Simulation summary

Calculations on the Pt_Si–Bi_Si pair in diamond cubic Si [Fd-3m, No. 227] with HSE06 yield a binding energy (positive if they attract) (Bi_Si(0) + Pt_Si(-1) → Bi_Si–Pt_Si(-1)) of 0.70 eV.

With r²SCAN+rVV10 and r²SCAN, we obtain for MgCdZn2Te4 [I-42m] a hole polaron mass of 0.60 m_e.

Calculations on PbAlIrO6 (lead aluminum iridium oxide) [P-31c, No. 163] with r2SCAN yield a states at Fermi level with spin-orbit coupling of 0.09 per eV per atom.

Calculations on the Sr-Au-Sn compound SrAu3Sn2 [C2/m, No. 12] with r2SCAN yield an elastic constant (C55) of 11.9 GPa, an elastic constant (C66) of 14.9 GPa and an elastic constant (C25) of -9.4 GPa.

With r²SCAN with HSE06 band edges, we obtain for V_Co in MgCoBO4 [Pnma, No. 62] a unpaired electrons (charge +1) of 2 and a unpaired electrons (charge -1) of 2.

Calculations on full-Heusler Rh2NiSn with r2SCAN yield a states at the Fermi level of 0.52 per eV per atom.

Calculations on Mn2NiPd8 [C2/m] with r²SCAN with spin–orbit coupling yield an orbital moments (spins along b, Mn) of 0.018 μB, an orbital moments (spins along b, Ni) of 0.082 μB, an orbital moments (spins along [−0.04 0 1], Mn) of 0.017 μB and an orbital moments (spins along [−0.04 0 1], Ni) of 0.082 μB.

Calculations on Fe2MnGa [I4/mmm] with r²SCAN with spin–orbit coupling yield a magnetic anisotropy constant of 0.81 MJ/m³, a magnetic anisotropy energy of 0.088 meV per magnetic atom, a magnetic anisotropy field of 1.0 T, a magnetic hardness parameter of 0.50 and a bound on the energy product of 806 kJ/m³.

Calculations on O_N in SrSiN2 [P21/c, No. 14] (Wyckoff 4e, fractional coordinates (0.29, 0.09, 0.92), defect formation energy minimized over allowed chemical potentials) with r²SCAN with HSE06 band edges yield a formation energy with Fermi level in mid gap of 0.54 eV.

Calculations on C_O in amorphous GeO (atomic ratio Ge:O = 33.3:66.7) (averaged over sites) with HSE06 (remark: this method missed its lab check; a learned potential made the glass; often inside a band) yield a vertical level above valence band (charge -1 to -2) of 6.10 eV and a vertical level below conduction band (charge -1 to -2) of -0.90 eV.

With HSE06, we obtain for N_Se in ordered GeSe0.5S0.5 [Pmc21, No. 26] (remark: further charges may be stable) a transition level above valence band (0/-1) of 0.18 eV and a transition level below conduction band (0/-1) of 1.38 eV.

With GW (G0W0@r²SCAN), we obtain for Ag2Ga2Te3Se [C2, No. 5] a computed band gap of 1.43 eV.

Calculations on Sr_i in Sr3GeO5 [P4/ncc, No. 130] (optimal growth conditions for forming the defect) with r²SCAN with HSE06 band edges (remark: further charges may be stable) yield a formation energy with Fermi level at valence band top (charge +2) of -0.79 eV.

Calculations on Sr5Sn2As [I4/mcm] with r2SCAN yield a computed band gap of 0.47 eV.

With r2SCAN, we obtain for the 193Ir Mössbauer spectrum of Ba2Rh3IrSn4 [P-4m2] a quadrupole splitting (Ir) of 0.97 mm/s, a field gradient Vzz (Ir) of 6.30 ×10²¹ V/m² and a field gradient's asymmetry (Ir) of 0.00.

Calculations on LaPd2PtGe (lanthanum palladium platinum germanide) [I4mm, No. 107] with r2SCAN yield a field gradient Vzz (Pt) of -25.5 ×10²¹ V/m² and a field gradient's asymmetry (Pt) of 0.00.

With r²SCAN with spin–orbit coupling, we obtain for the Zr-Fe-In compound Zr2FeIn [P4/mmm, No. 123] a magnetic anisotropy constant of -0.22 MJ/m³ and a magnetic anisotropy energy of -0.11 meV per magnetic atom.

Calculations on electrons in the conduction band of ordered MgTe0.8Se0.2 [P3m1, No. 156] with HSE06 with spin–orbit coupling yield a Seebeck coefficient at 300 K (doping 1e+18 per cm³) of -336 μV/K, a Seebeck coefficient at 300 K (doping 1e+19 per cm³) of -144 μV/K and a Seebeck coefficient at 300 K (doping 1e+20 per cm³) of -20 μV/K.

Calculations on W_Hf in 1T-HfS2 [P-3m1, No. 164] (optimal growth conditions for forming the defect) with r²SCAN+rVV10 with HSE06 band edges yield a formation energy with Fermi level at valence band top (charge +1) of 1.03 eV.

Calculations on gold-197 Mössbauer spectra of Pd-Ag-Au compound Pd4AgAu4 [I4/mmm, No. 139] with r2SCAN yield a quadrupole splitting (Au) of -0.34 mm/s, a field gradient Vzz (Au) of -3.07 ×10²¹ V/m² and a field gradient's asymmetry (Au) of 0.57.

With r2SCAN, we obtain for TiMnNi2Ir2Al2 [P-4m2, No. 115] a field gradient Vzz (Ir) of -7.28 ×10²¹ V/m², a field gradient's asymmetry (Ir) of 0.34, a quadrupole coupling size (Ir) of 144 MHz and a highest NQR line (Ir) of 73.2 MHz.

With r2SCAN, we obtain for BaSi2O5 [C2/c, No. 15] (at T = 300 K) a lattice thermal conductivity (c) of 0.83 W/(m K).

With r2SCAN, we obtain for BaAg2GeS4 [I222, No. 23] a rms displacement at 298 K (Ag, a) of 0.133 Å, a rms displacement at 298 K (Ag, b) of 0.172 Å, a rms displacement at 298 K (Ag, c) of 0.194 Å, a rms displacement at 298 K (Ba, a) of 0.125 Å, a rms displacement at 298 K (Ba, b) of 0.117 Å and a rms displacement at 298 K (Ba, c) of 0.106 Å.

Calculations on Sr4Ca3Zn2 [C2/m] with r2SCAN yield a field gradient Vzz (Zn) of -1.80 ×10²¹ V/m², a field gradient's asymmetry (Zn) of 0.92, a quadrupole coupling size (Zn) of 5.30 MHz and a highest NQR line (Zn) of 1.42 MHz.